Calculated properties

4H-silicon carbide, nitrogen–fluorine complex (N_C–F_C), 4H polytype, -1 charge state, C1 symmetry
functional: PBEsol at r²SCAN's lattice
bond length F-Si (the shortest at the defect): 1.659 Å
mean distance from N to 2 Si neighbours (for the defect's N): 1.755 Å